## ZrSi2O6 [C2/c]
G0W0@r²SCAN (with r²SCAN's spin-orbit coupling added) results
theoretical minimum direct band gap (G0W0+SOC): 8.42 eV
theoretical energy of the minimum direct gap above Eg in G₀W₀ with SO coupling: 0.14 eV

## IrS4 [C2/m]
G0W0@r²SCAN (with r²SCAN's spin-orbit coupling added) results
theoretical minimum direct band gap (G0W0+SOC): 2.01 eV
theoretical energy of the minimum direct gap above Eg in G₀W₀ with SO coupling: 0.02 eV

## GeAs2Te4 [R-3m]
G0W0@r²SCAN (with r²SCAN's spin-orbit coupling added) results
theoretical minimum direct band gap (G0W0+SOC): 0.42 eV
theoretical energy of the minimum direct gap above Eg in G₀W₀ with SO coupling: 0.14 eV

## Y2Te5O13 [P-1]
G0W0@r²SCAN (with r²SCAN's spin-orbit coupling added) results
theoretical minimum direct band gap (G0W0+SOC): 4.95 eV
theoretical energy of the minimum direct gap above Eg in G₀W₀ with SO coupling: 0.06 eV

## CaCdTi2O6 [R3]
G0W0@r²SCAN (with r²SCAN's spin-orbit coupling added) results
theoretical minimum direct band gap (G0W0+SOC): 5.50 eV
theoretical energy of the minimum direct gap above Eg in G₀W₀ with SO coupling: 0.17 eV

## Bi2In2Se5 [P3m1]
G0W0@r²SCAN (with r²SCAN's spin-orbit coupling added) results
theoretical minimum direct band gap (G0W0+SOC): 0.43 eV
theoretical energy of the minimum direct gap above Eg in G₀W₀ with SO coupling: 0.00 eV

## InSbSe [Pbam]
G0W0@r²SCAN (with r²SCAN's spin-orbit coupling added) results
theoretical minimum direct band gap (G0W0+SOC): 1.23 eV
theoretical energy of the minimum direct gap above Eg in G₀W₀ with SO coupling: 0.06 eV

## LaBiO3 [R3c]
G0W0@r²SCAN (with r²SCAN's spin-orbit coupling added) results
theoretical minimum direct band gap (G0W0+SOC): 4.43 eV
theoretical energy of the minimum direct gap above Eg in G₀W₀ with SO coupling: 0.11 eV

## AgZn2InTe4 [I-4]
G0W0@r²SCAN (with r²SCAN's spin-orbit coupling added) results
theoretical minimum direct band gap (G0W0+SOC): 1.22 eV
theoretical energy of the minimum direct gap above Eg in G₀W₀ with SO coupling: 0.00 eV

## Zn2TeSe [R3m]
G0W0@r²SCAN (with r²SCAN's spin-orbit coupling added) results
theoretical minimum direct band gap (G0W0+SOC): 1.65 eV
theoretical energy of the minimum direct gap above Eg in G₀W₀ with SO coupling: 0.00 eV

## Cd5Te4S [R3m]
G0W0@r²SCAN (with r²SCAN's spin-orbit coupling added) results
theoretical minimum direct band gap (G0W0+SOC): 1.11 eV
theoretical energy of the minimum direct gap above Eg in G₀W₀ with SO coupling: 0.00 eV

## RbAu3Se2 [P-3m1]
G0W0@r²SCAN (with r²SCAN's spin-orbit coupling added) results
theoretical minimum direct band gap (G0W0+SOC): 2.60 eV
theoretical energy of the minimum direct gap above Eg in G₀W₀ with SO coupling: 0.54 eV

## NaOCN [R3m]
G0W0@r²SCAN results
theoretical minimum direct band gap (G0W0+SOC): 8.48 eV
theoretical energy of the minimum direct gap above Eg in G₀W₀ with SO coupling: 0.20 eV

## GaAlAsP [R3m]
G0W0@r²SCAN (with r²SCAN's spin-orbit coupling added) results
theoretical minimum direct band gap (G0W0+SOC): 2.32 eV
theoretical energy of the minimum direct gap above Eg in G₀W₀ with SO coupling: 0.23 eV

## InGa3As4 [P-43m]
G0W0@r²SCAN (with r²SCAN's spin-orbit coupling added) results
theoretical minimum direct band gap (G0W0+SOC): 0.93 eV
theoretical energy of the minimum direct gap above Eg in G₀W₀ with SO coupling: 0.00 eV

## CaMgGe [Pnma]
G0W0@r²SCAN (with r²SCAN's spin-orbit coupling added) results
theoretical minimum direct band gap (G0W0+SOC): 0.61 eV
theoretical energy of the minimum direct gap above Eg in G₀W₀ with SO coupling: 0.12 eV